Q: What does r2SCAN meta-GGA give for Y<sub>2</sub>O<sub>2</sub>(CN<sub>2</sub>) (space group Immm, No. 71)?
A: The modulus of elasticity in shear is 23 GPa and the Young's modulus E is 63 GPa.

Q: What does r2SCAN meta-GGA give for Nd<sub>2</sub>MgSnO<sub>6</sub> (neodymium magnesium tin oxide) (space group P2<sub>1</sub>/c, No. 14)?
A: The modulus of elasticity in shear is 79 GPa and the Young's modulus E is 204 GPa.

Task: estimate the r2SCAN meta-GGA result for Nb2Se3 (space group P21/m).
Answer: modulus of elasticity in shear 44 GPa and Young's modulus E 109 GPa

Q: What does r2SCAN meta-GGA give for Mg<sub>2</sub>SnGeP<sub>4</sub> (space group Pc, No. 7)?
A: The modulus of elasticity in shear is 32 GPa and the Young's modulus E is 82 GPa.

Q: What does r2SCAN+rVV10 give for CaSn3Te4 (space group Pm-3m)?
A: The modulus of elasticity in shear is 28 GPa and the Young's modulus E is 69 GPa.

Task: estimate the r2SCAN meta-GGA result for intermetallic Rh<sub>2</sub>Pd<sub>2</sub>CdZn<sub>3</sub> (space group P4/mmm, No. 123).
Answer: modulus of elasticity in shear 55 GPa and Young's modulus E 149 GPa

Task: estimate the r2SCAN meta-GGA result for Zn4O2NF (space group P21/m).
Answer: modulus of elasticity in shear 28 GPa and Young's modulus E 78 GPa

Q: What does r2SCAN meta-GGA give for MgBe<sub>2</sub>As<sub>2</sub> (magnesium beryllium arsenide) (space group P-3m1, No. 164)?
A: The modulus of elasticity in shear is 53 GPa and the Young's modulus E is 130 GPa.

Q: What does DFT (PBEsol) give for WNi<sub>2</sub>B<sub>2</sub> (tungsten nickel boride) (space group C2/m, No. 12)?
A: The modulus of elasticity in shear is 138.6 GPa and the Young's modulus E is 359 GPa.

Task: estimate the DFT (PBEsol) result for intermetallic CoNi<sub>6</sub>Ga (space group P-6m2, No. 187).
Answer: modulus of elasticity in shear 94 GPa and Young's modulus E 246 GPa

Q: What does r2SCAN meta-GGA give for CuScCr4S8 (space group F-43m)?
A: The modulus of elasticity in shear is 33 GPa and the Young's modulus E is 89 GPa.

Task: estimate the r2SCAN meta-GGA result for Cs<sub>5</sub>Se<sub>2</sub>I (space group I4/mcm, No. 140).
Answer: modulus of elasticity in shear 6 GPa and Young's modulus E 14 GPa